Compound & Space group & System & Method & Remark & Result & expt. \\
\hline
NaInSnSe$_4$ & I$\bar{4}$ & - & r²SCAN+rVV10 & - & density ρ 4.43 g/cm3; energy relative to the most stable decomposition products 51 meV per atom; cohesive energy E$_c$ 3.30 eV/atom & - \\
Rh$_8$Cd$_5$Sn$_3$ & Pm$\bar{3}$m & - & r²SCAN & - & shear elastic modulus 69 GPa; Young's modulus E 182 GPa & - \\
NiB7P9 & P3m1 & - & r²SCAN & - & enthalpy of formation -0.40 eV/atom & - \\
Nb$_2$N$_3$ & Pnma & - & PBEsol & - & volume 9.8 Å³/atom & - \\
TiVC2 & Fd-3m & - & r²SCAN & - & enthalpy of formation -0.77 eV/atom & - \\
hexagonal sodium antimonide & - & - & HSE06 & - & calculated E$_g$^dir 1.00 eV & band gap = 1.1 eV (α) \\
Fe2SbSe4Br & I4/m & - & r²SCAN+rVV10 & - & enthalpy of formation -0.35 eV/atom & - \\
Ti$_2$Ta$_3$C$_3$N$_2$ & Immm & - & r²SCAN & - & magnetic moment 0.00 μB per atom & - \\
KCo$_2$O$_3$ & Cc & transition: Curie & r²SCAN+U+rVV10 fit to orders & - & Curie-Weiss temperature from energy mapping -695 K & - \\
Si$_3$H(NH$_2$)NCl$_7$ & P1 & - & r²SCAN+D4 & - & phonon frequency with the largest IR intensity 882 1/cm; integrated molar absorption coefficient of the strongest IR line 980 km/mol per formula unit; volume-normalized sum of all IR mode intensities 16.07 km/mol per Å³; fraction of the total IR intensity in the strongest line 18 %; frequency of the highest optical mode at q = 0 neglecting LO–TO splitting 3648 1/cm & - \\
Rb$_3$NiF$_6$ & I4/m & - & r²SCAN+U & the magnetic order is undecided & maximum magnetic moment on an individual atom 0.90 Bohr magnetons; μ$_{0M}$ 0.07 T; energy advantage of parallel spin alignment over the best alternative arrangement 0.0 meV per magnetic atom & - \\
Li$_3$NiFe$_3$O$_8$ & R$\bar{3}$m & - & r²SCAN+U & - & maximum magnetic moment on an individual atom 3.99 Bohr magnetons; μ$_{0M}$ 0.00 T; energy advantage of parallel spin alignment over the best alternative arrangement -3 meV per magnetic atom & - \\
iron(II) oxide & P2$_1$/c & - & r²SCAN+U & - & degree of spin polarisation of a current flowing in the best direction 0.0 %; maximum altermagnetic spin splitting 0.00 eV; mean altermagnetic band splitting 0.000 eV; energy gain of the most stable altermagnetic configuration over the lowest non-altermagnetic one -18.5 meV per magnetic atom & - \\
ordered MoTe$_{1.5}$Se$_{0.5}$ & R3m & compare: mixture & LDA & - & volume in the local-density approximation 23.03 Å³/atom; LDA formation energy -0.388 eV/atom & - \\
Cs$_2$GeI$_4$ & Fmm2 & - & r²SCAN & - & ε$_{elec}$ from r2SCAN 5.63 & - \\
Fe$_8$Co$_3$Rh$_5$ & Pm$\bar{3}$m & - & r²SCAN & - & magnetic moment 2.28 μB per atom & - \\
cupric oxide & P4$_2$/m & - & PBE & - & maximum magnetic moment on an individual atom 0.37 Bohr magnetons; μ$_{0M}$ 0.05 T; unsigned degree of spin polarisation at E$_F$ 7 %; energy advantage of parallel spin alignment over the best alternative arrangement 9 meV per magnetic atom & CuO (C2/c): ordered moment = 0.65 μB (for Cu) \\
ZnMn$_2$O$_3$ & P$\bar{3}$m1 & - & HSE06 & - & magnetic moment 0.00 μB per atom & - \\
LaCu & Pm$\bar{3}$m & - & r²SCAN & - & density ρ 6.93 g/cm3; energy relative to the most stable decomposition products 53 meV per atom; cohesive energy E$_c$ 4.02 eV/atom; density of states at the Fermi level 0.68 per eV per atom & - \\
Na$_2$TiAs$_2$ & Ibam & - & PBE & - & volume 26.1 Å³/atom & - \\
tin(II) chloride fluoride & Pnma & - & r²SCAN+rVV10 & - & enthalpy of formation -1.86 eV/atom & - \\
HfNi$_4$Cd & F$\bar{4}$3m & - & r²SCAN & - & magnetic moment 0.00 μB per atom & - \\
LaY3O6 & R-3m & - & r²SCAN & - & enthalpy of formation -3.39 eV/atom & - \\
LiMg$_2$Si & Cmcm & - & PBE & - & enthalpy of formation -0.08 eV/atom & - \\